Calculated properties

| Compound | Symmetry | System | Theory | Remark | Result |
|---|---|---|---|---|---|
| Sn4P5 | C2/m | - | DFT (PBEsol) | - | density 5.415 g/cm³; mean distance to the nearest neighbour 2.639 Å; lattice constant a 12.45 Å; lattice constant b 3.887 Å; lattice constant c 8.932 Å; β of the conventional cell 116.6 ° |
| Pb2ScBiO6 | Fm-3m, #225 | lattice fixed to that of Ba2ScBiO6 | hybrid DFT (HSE06) | - | mean electron effective mass 0.41 m_e |
| FeInF6 | R-3m | - | DFT (PBEsol) | not the ground state | density of states within about 0.2 eV of the Fermi level 0.152 states/eV per atom; spin polarisation near the Fermi level 86.06 %; largest spin moment on one atom 3.922 μB |
| Fe3Pd5 | Cmmm, #65 | FM ordering | DFT (PBEsol) | - | net magnetic moment 1.36 μB/atom |
| Fe2Co3PdNi2 | Cmmm, #65 | - | PBEsol+DMFT | - | largest lasting moment of a d shell in the paramagnet 2.386 μB; largest instantaneous moment of a d shell 2.672 μB |
| NiTi | P31m | -2% uniaxial strain along [0001] | PET-OMat-S (machine-learned potential) | - | energy relative to the unstrained cell 1.486 meV/atom; uniaxial stress, positive in tension -1.791 GPa |
| TiMn4Mo | F-43m | - | TPSS | - | volume 12.2 Å³/atom |
| CoCu2Al4 | R-3m | - | hybrid DFT (HSE06) | - | density of states within about 0.2 eV of the Fermi level 0.248 states/eV per atom; spin polarisation near the Fermi level 5.96 %; largest spin moment on one atom 1.861 μB |
| RbNaZn3O4 | Cm | - | MACE-MPA-0 (machine-learned potential) | - | bulk modulus 72 GPa |
| Ru6Al4CuNi | P3m1, #156 | - | HISS | - | density of states within about 0.4 eV of the Fermi level 0.485 states/eV per atom |
| Ca2Pt2Hg | Immm, #71 | lattice fixed to that of Ca2Pt2Zn | DFT (PBEsol) | - | bulk modulus 120 GPa |
| TiSiO4 | Cmmm | - | DFT-LDA | - | hole mass (harmonic mean over directions) 1.772 m_e |
| MnFeCo3Ni3 | Cccm, #66 | - | DFT (PBEsol) | - | net magnetic moment 1.37 μB/atom |
| UFeS3 | Cmcm | - | DFT (PBEsol) | - | volume 15.8 Å³/atom |
| ZrTi2MoZn2 | Cmmm, #65 | uniaxially strained by +1.5% along [001] | hybrid DFT (HSE06) | - | computed band gap 0.00 eV |
| La4ZnAg5 | Amm2, #38 | - | r2SCAN+SOC | - | volume 26.0 Å³/atom |